Computed values

| formula | symmetry | case | functional | remark | result |
|---|---|---|---|---|---|
| tetragonal Fe4IrCoGe2 | P-4m2, no. 115 | Si_Ge, 1 in 8 | DFT-r2SCAN | - | lattice parameter a 4.067 Å; unit-cell parameter c 5.872 Å; average distance from the dopant site to its 14 nearest neighbors 2.653 Å; volumetric strain based on volume per atom -0.653 % |
| monoclinic PdPt3Si8 | C2/m, no. 12 | - | DFT-HSE06 | - | formation energy per atom -0.44 eV atom⁻¹ |
| monoclinic ZrSSe | P2/m, no. 10 | - | rVV10 | - | effective mass of electrons 0.46 mₑ |
| hexagonal Sc2TiZn6 | P6/mmm, no. 191 | - | PET-OMat-S (machine-learned potential) | - | lowest zone-center optical phonon frequency (negative if imaginary) 89.63 cm-1 |
| orthorhombic Sc5Co2In4 | Pbam, no. 55 | (100) facet, 7.5 Å film | DFT-r2SCAN | - | calculated VBM–CBM gap 0.00 eV |
| orthorhombic Zr2PtSi2Ge | Pmn2_1, no. 31 | (100) facet, 6.0 Å film | DFT-PBEsol | - | surface formation energy 1.73 J m⁻² |
| tetragonal NiAu3 | I4/mmm, no. 139 | Pd_Au (site 3 of 3), 8.33% Pd | DFT-r2SCAN | doubtful | total spin magnetic moment of the cell 0.024 μB; max. atomic spin moment ms 0.829 μB; electron spin polarization in an energy window around EF 1.13 % |
| orthorhombic HfNiGe2 | Pmn2_1, no. 31 | - | MACE-MPA-0 (machine-learned potential) | - | lowest zone-center optical phonon frequency (negative if imaginary) 54.58 cm-1 |
| tetragonal SrRh2Ga2 | P4/nmm, no. 129 | (100) facet, 8.7 Å film | optB88-vdW | doubtful: it includes the strain energy of another functional's geometry | surface formation energy 1.25 J m⁻² |
| FeCoPdNi | P4mm | - | DFT-PBEsol | - | lowest zone-center optical phonon frequency (negative if imaginary) 120.9 cm-1 |
| tetragonal BaIrNiAs2 | I-4m2, no. 119 | (100) facet, 6.0 Å film | DFT-HSE06 | - | calculated VBM–CBM gap 0.00 eV |
| rhombohedral IrNi | R-3m, no. 166 | (10-10) facet, 5.3 Å film | DFT-PBEsol | - | electron work function 5.13 eV |
| tetragonal Ca2CuZn4Ge3 | P-4m2, no. 115 | neutral Cu_i, 30-atom cell | DFT-r2SCAN | - | average DOS within approximately ±0.4 eV of the Fermi level 0.228 states/eV per atom |
| Cu2SnS3 | Imm2 | (010) surface, 22.8 Å film | r2SCAN-L | - | electron work function 4.75 eV |
| trigonal ordered Rb0.5K2.5P | P3m1, no. 156 | Ge_P (next to 8 K and 3 Rb), 1 in 6 | mTASK | - | total spin magnetic moment of the cell 1 μB; max. atomic spin moment ms 0.291 μB |
| monoclinic Pb2Cd2S3Te | Pm, no. 6 | neutral V_Cd (next to 3 S and 1 Te), 32-atom cell, from the pure elements | DFT-r2SCAN | doubtful | formation enthalpy 2.62 eV |
| monoclinic HfPd5Cu2 | C2/m, no. 12 | - | DFT-r2SCAN | - | average DOS within approximately ±0.4 eV of the Fermi level 0.256 states/eV per atom |
| tetragonal Pb3Sn2S3Se2 | I4mm, no. 107 | - | DFT-r2SCAN | - | formation energy per atom -0.57 eV atom⁻¹ |
| LaAu2Ge2 | P4/nmm | neutral O interstitial, 40-atom cell, from the pure elements | DFT-PBEsol | - | formation enthalpy -2.04 eV |
| trigonal Mg2CdZnSe4 | P3m1, no. 156 | Sb_Cd, 1 in 4 | DFT-r2SCAN | - | lattice parameter a 4.198 Å; unit-cell parameter c 13.92 Å; average distance from the dopant site to its 4 nearest neighbors 2.878 Å; volumetric strain based on volume per atom 2.000 % |
| monoclinic CoNi4Si10 | C2/m, no. 12 | Sb_Si (site 1 of 5), 1 in 30 | DFT-r2SCAN | - | average DOS within approximately ±0.4 eV of the Fermi level 0.227 states/eV per atom |
| monoclinic CoPt2Si3 | P2_1/m, no. 11 | - | PET-OMat-S (machine-learned potential) | - | Voigt–Reuss–Hill shear modulus 66.54 GPa; Young's modulus E in the Hill approximation 178.6 GPa; max. Γ phonon freq. (computed cell) 418.1 cm-1; VRH Poisson's ratio 0.342; polycrystalline longitudinal elastic wave velocity vl 5.064 km s⁻¹; transverse sound velocity vt of the polycrystalline aggregate 2.481 km s⁻¹ |
| monoclinic CsNaZnS2 | C2/c, no. 15 | - | DFT-HSE06 | - | calculated VBM–CBM gap 3.54 eV |
| monoclinic Zr2Te | C2/m, no. 12 | (100) facet, 7.6 Å film | r2SCAN+D3(BJ) | - | surface formation energy 1.10 J m⁻² |